Within HSE06-D3(BJ)//r²SCAN+rVV10, the reaction InCH3(g) → InCH3* (adsorption of a growth species) on clean AlN(000-1)-(2×2) with Al adatoms (1.00 nm² surface cell) (remark: not checked against measurements; the molecule splits as it adsorbs) is found to have an Ead (< 0 for a bound adsorbate) of -4.05 eV.

an O vacancy with added S near the interface of amorphous SiO2 on amorphous InGaZnO4 (0.3 Å into the amorphous SiO2 from interface 1) was studied in HSE06 hybrid DFT (remark: one site in one model; one charge is only metastable; the passivant doesn't stay bonded at the defect; includes a wider rearrangement of the stack; an unsure charge correction; its depth differs with its charge; this method missed its lab check), where its (+6/+5) charge transition level above the VBM of amorphous InGaZnO₄ equals -0.20 eV.

Within r²SCAN+rVV10, a free-standing Hf₀.₅Zr₀.₅O₂ slab (parent phase: monoclinic P21/c, orientation: (110), cation layers: 8) (hafnium and zirconium in alternating planes, 1 × (replacement of 3 O with 2 N) on each side per 38 Å² surface cell) (remark: not checked against measurements) is found to have a cation sublattice layer spacing L7–L8 (L1 at the face with the higher vacuum level E_vac) of 1.439 Å.

An O atom (bonded to 1 In and 2 Ga; 3.82 Å from the defect) at an O vacancy (charge +2; the missing O was bonded to 1 In and 2 Ga; nearest metals Ga at 1.8 Å, In at 1.9 Å, Ga at 2.9 Å, Ga at 3.2 Å and In at 3.7 Å) in indium gallium oxide (amorphous, 1 In per 1 Ga) was studied in LAK on r²SCAN geometries (remark: such values missed their lab check; a learned potential made the glass), where its ¹⁷O quadrupolar coupling constant C_Q equals 4.71 MHz.

Within LAK on r²SCAN geometries, a Ga atom (with a share of the trapped electrons; neighbours O at 1.92, 1.93 and 1.94 Å; nearest metal Zn at 2.41 Å; 3.89 Å from the defect) at an O vacancy holding one H (charge -1; as H on metal; the missing O was bonded to 1 Ga and 3 Zn; nearest metals Ga at 1.8 Å, Zn at 2.0 Å, Zn at 2.0 Å, Zn at 2.6 Å and In at 3.3 Å) in amorphous InGaZnO_x (In/Ga/Zn molar ratio 1/3/6) (remark: such values missed their lab check; a learned potential made the glass; it may ionize in a larger cell; metals trap two of the electrons, and in HSE06 such forms are almost never as stable as charge +1; the sign means little, as η is near 1) is found to have a NQCC C_Q for Ga-71 of -20.3 MHz and an electric field gradient asymmetry parameter of 0.81.

Within HISS, interstitial O near the orthorhombic Hf₀.₅Zr₀.₅O₂(100)/amorphous Al₂O₃ interface (0.6 Å into the orthorhombic Hf0.5Zr0.5O2 from interface 1, bonded to 1 Al + 1 Hf + 1 O + 1 Zr at charge +2, bonded to 1 Al + 1 Hf + 1 Zr at charge -2, Fermi level at the VBM of orthorhombic Hf0.5Zr0.5O2, against O2 molecules) (remark: one site in one model; the defect moves or rebonds away from this site; not checked against measurements) is found to have a defect formation energy in charge state +2 of -2.45 eV, a defect formation energy in charge state -1 of 4.55 eV and a defect formation energy in charge state -2 of 7.22 eV.

Within r²SCAN+rVV10, the etch step (*NH)SiF3 + HF(g) → *NH2 + SiF4(g) (HF breaking the last Si-N back bond) on hydroxylated (101) face of α-cristobalite (SiO₂) bearing 4.9 Q³ silanols per nm² (1.63 nm² surface cell) (remark: the reference surface relaxed to a lower form; the saddle covers only part of the step; charges from the smooth valence density) is found to have a QTAIM charge of the reacting N atom in the transition state of -1.86 e, a QTAIM charge of the reacting Si atom in the transition state of 3.24 e, a QTAIM charge of the reacting F atom in the transition state of -0.77 e and a QTAIM charge of the reacting H atom in the transition state of 0.62 e.

cleavage of AlCl₂F* into AlCl₂* and F* on IrAl(110) with Al/Ir termination and 11.7 preadsorbed F per nm² (surface cell area 1.02 nm²) was studied in r²SCAN+rVV10//rev-vdW-DF2 (remark: the same calculation in rev-vdW-DF2 missed its lab check on clean surfaces' barriers; the surface itself rearranges; an adsorbed state may be short-lived; the layer has a lower arrangement that the search missed; the layer rearranges into a higher form than its reference, and a lower one may exist; may include a further rebuilding of the surface; only an estimate, as no saddle converged), where its transition-state energy relative to the adsorbed reactant equals 1.64 eV.

the aqueous cleavage of the Si-O bond of SiF3-OSi(OH)3 (a cluster model of SiO2) by HF (2 further explicit waters, etchant at 1 mol/L, associative path) was studied in r²SCAN-D4/SMD//B3LYP-D4 (remark: this method missed its lab check), where its effective activation Gibbs energy at 25 °C (maximum rise above the lowest preceding minimum, reactants included) equals 38.1 kJ/mol and its log10 of the reaction rate per bond in 1/s from the Eyring equation at 25 °C with 1 M etchant equals 6.1.

Within DFT (PBEsol), the band of the bend of NH bonded to two Si (mixed with the torsion of OH bonded to Si; the lower in wavenumber of 2 such; one mode per cell) at the reacting site before the step O-H* + Hf(NMe2)4 → O-Hf(NMe2)3* + HNMe2 on β-Si₃N₄(0001) covered with OH (6.0 nm⁻²) and NH (6.0 nm⁻²) (cell area 1.5 nm²) (remark: not checked against measurements; rough, from few k-points) is found to have a sum of the two in-plane components of the infrared intensity per cell of 40 km/mol.

Within r2SCAN meta-GGA, interstitial H near the interface of nitrided SiO2 on Si0.75Ge0.25(110) strained to Si (5.1 Å into the amorphous SiO2 from interface 2, bonded to 1 O at charge +1, bonded to 1 Si at charge -1) (remark: one site in one model; one charge is only metastable; its depth differs with its charge; the same calculation in HSE06 missed its lab check) is found to have a defect transition level (+1/0) above EV of Si₀.₇₅Ge₀.₂₅ of 1.10 eV and a defect transition level (0/-1) above EV of Si₀.₇₅Ge₀.₂₅ of -0.74 eV.

perovskite SrTiO₃:Bi,Sc (4 Bi_Sr + 4 Sc_Ti per 8 f.u.) (single quasirandom supercell relaxed to zero stress, Cc, pseudocubic axes ordered a ≤ b ≤ c) was studied in DFT (PBEsol) (remark: not checked against measurements; omits the quantum motion that keeps real SrTiO3 non-polar; includes local shifts around the defects), where its mean polar off-centring of titanium along the a axis equals 0.025 Å, its average polar displacement of Ti along b equals 0.154 Å and its average polar displacement of Ti along c equals 0.154 Å.

Within DFT-LDA, perovskite SrZrO₃ with 1 Zr replaced by Si in a supercell of 8 formula units (fully optimized at 0 GPa, space group R-3, pseudocubic axes chosen so that a ≤ b ≤ c) (remark: the same calculation in r2SCAN+rVV10 missed its lab check) is found to have a soft-mode frequency ωs in the a direction of 58 1/cm, a soft-mode frequency (E ∥ b) of 58 1/cm, a soft-mode frequency ωs in the c direction of 58 1/cm, a fractional soft-mode contribution to ε_ion along a of 0.17, a proportion of the ionic dielectric response along b arising from the soft phonon of 0.17 and a soft-mode fraction of the ionic dielectric tensor component ε_ion,cc of 0.17.

Within rev-vdW-DF2, the band of the scissor of NH2 bonded to two Hf (2 modes per cell) at the reacting site after the step N-H* + HfCl4 → N-HfCl3* + HCl on aminated monoclinic-phase HfO₂(001) surface with 3.8 nm⁻² bridging NH₂ plus 3.8 nm⁻² bridging OH (cell area 1.1 nm²) (remark: not checked against measurements; the product may have lower forms) is found to have an IR intensity per cell from the dynamic dipole normal to the surface of 22 km/mol.

the reaction CH3CH(CH3)N* → CH3C(CH3)N* + H* on Al/Cu-terminated θ-CuAl2(101) was studied in RPBE//rev-vdW-DF2, where its transition-state energy relative to the adsorbed reactant equals 1.45 eV.

An O atom (of a hydroxyl; neighbours Zn at 2.01 Å (which has 4 O), Zn at 2.05 Å (4 O), Zn at 2.16 Å (4 O); H at 1.002 Å; 1.0 Å from the defect) at interstitial H (charge +1; as a hydroxyl; nearest metals Zn at 2.3 Å, Zn at 2.3 Å, Zn at 2.4 Å, Zn at 2.6 Å and Zn at 2.9 Å) in amorphous Ga-Zn oxide (Ga:Zn = 1:5) (1 eV broadening, energy scale calibrated to ZnO's measured peak) was studied in r²SCAN with half a core hole (remark: such values missed their lab check; a learned potential made the glass), where its photon energy at which the O K-edge absorption cross section first reaches 0.25 Mb equals 533.72 eV, its centre of gravity of the oxygen K-edge X-ray absorption spectrum over 528–548 eV equals 539.90 eV, its oxygen K-edge absorption peak energy (1st of 3 peaks) equals 536.0 eV, its position of the 2nd of 3 oxygen K-edge absorption peaks equals 540.4 eV and its O K-edge photoabsorption peak location (no. 3 of 3) equals 544.8 eV.

the gas-phase protolysis Ir(acac)(cod) + (CH3)3CNH2 → Ir((CH3)3CNH)(cod) + Hacac (Hacac: acetylacetone (enol), acac: acetylacetonate, cod: 1,5-cyclooctadiene) was studied in ωB97X-D3(BJ), where its length of the newly formed Ir–N bond in the first product equals 1.95 Å, its Ir–N Mayer bond order in the first product (new bond) equals 0.85, its Hirshfeld partial charge on the Ir atom of the first product equals 0.21 e, its interatomic distance R(H-O) of the newly created bond in the second product equals 1.01 Å and its MBO(H–O) for the new bond in the second product equals 0.86.

the isolated Co adatom on Au(111) at an A step (square microfacet) was studied in r²SCAN+rVV10, where its energy change on moving from the terrace to the foot of the step equals -0.906 eV.

The Al-P pair (Al_Si–P_Si) in 4H-carborundum in No. 186 (4H polytype, charge 0, on the Si site with 4 C at 1.88 to 1.89 Å, atom: C with 1 P at 1.77 Å, 2 Si at 1.88 to 1.89 Å and 1 Al at 2.01 Å, 1.8 Å from the defect) was studied in PBEsol ΔSCF on r²SCAN geometries (remark: such values missed their lab check), where its ΔEB(C 1s) relative to the same site in the perfect lattice equals 0.14 eV and its C 1s core-level binding energy shift relative to the average over C sites in the perfect crystal equals 0.11 eV.

Within B2GP-PLYP-D3(BJ)//ωB97X-D3(BJ), gaseous FeH(CO)3 (name: tricarbonylhydridoiron) (remark: not checked against measurements; this method's vertical and adiabatic electronic energies are in an impossible order, so at least one is poor) is found to have a VEA of 1.26 eV.

An ordered substitutional alloy with Cr occupying 1/16 of the Cu sites in copper (Cu) in No. 225 (neutral Cu₁₅Cr cell with Im-3m symmetry, [110] tension, lateral contraction and shears free to relax) was studied in r2SCAN meta-GGA, where its relative change in volume ΔV/V0 under 1% tensile strain equals 0.3 %, its relative change in volume ΔV/V0 under 2.5% tensile strain equals 0.7 %, its relative change in volume ΔV/V0 under 5% tensile strain equals 1.3 %, its relative change in volume ΔV/V0 under 6.2% tensile strain equals 1.4 %, its relative change in volume ΔV/V0 under 7.5% tensile strain equals 1.5 % and its relative change in volume ΔV/V0 under 8.1% tensile strain equals 1.6 %.

Within PBE0-D3(BJ) on r²SCAN+rVV10 geometries, one triplet O2 molecule in non-crystalline CaMgSi₂O₆ (remark: not checked against measurements; a learned potential made the glass; the search can miss sites where the gas takes an electron or reacts) is found to have an E_sol (most stable site, vs. free gas, < 0 if bound, median of 5 cells) of 0.49 eV.

A Nb substitutional on Zn (Nb_Zn) in B4 zinc(II) oxide (defect charge of +3) was studied in r²SCAN + T-matrix (remark: not checked against measurements; the defect's scattering is probably a little low; a charged defect's resonance can depend on the cell's size; the change in the bonds probably reaches beyond the atoms calculated), where its ν_res, lowest resonant scattering frequency of phonons, sharp or broad, from phase shifts equals 2.0 THz.

An O atom (bonded to 1 In and 2 Ga; 3.85 Å from the defect) at an O vacancy holding two H (charge 0; as two H on metals; the missing O was bonded to 1 In, 1 Ga and 1 Zn; nearest metals Zn at 1.8 Å, Ga at 2.1 Å, In at 2.6 Å, Ga at 3.1 Å and Ga at 3.2 Å) in amorphous InGaZnO_x (In/Ga/Zn molar ratio 1/2/1) was studied in r2SCAN meta-GGA (remark: such values missed their lab check; a learned potential made the glass), where its ¹⁷O quadrupolar coupling constant C_Q equals 5.72 MHz and its electric field gradient asymmetry parameter equals 0.15.